DFT results

formula	symmetry	case	experiment	functional	net spin moment [μ_B/atom]
BiFeO3	R-3c	-	BiFeO3 (perovskite): saturation moment per atom = 0.01 μB (in a saturating field, 5 K, weak ferromagnetism of canted antiferromagnet, epitaxial film, SQUID magnetometry)	rSCAN	1.0
orthorhombic PdCrO4	Cmmm	ferromagnetic alignment	-	AM05	0.2
rhombohedral Y3Fe2Co6Ni	R-3m	-	-	DFT-r2SCAN	1.1
monoclinic FeCoB2	P21/m	60% unlike-species pairs, P21/m ordering	-	DFT-HSE06	0.7